DFT results

a shorted capacitor of polar (Pca21) Hf0.5Zr0.5O2 (001) between O-ended RuO2(100) electrodes, 8 cation planes thick, ordered alloy, rutile RuO2 strained to fit the film, abrupt single-domain model, polarization counted from cubic fluorite, with 1/2 O removed and 1/2 F added for each outermost cation at its top interface, polarized toward the top interface, at the interface that the polarization points toward
functional: r2SCAN+rVV10
remark: not checked against measurements; an electrode reconstructed; the film reconstructed here
max. height of film O above the film's terminating cation layer: 0.81 Å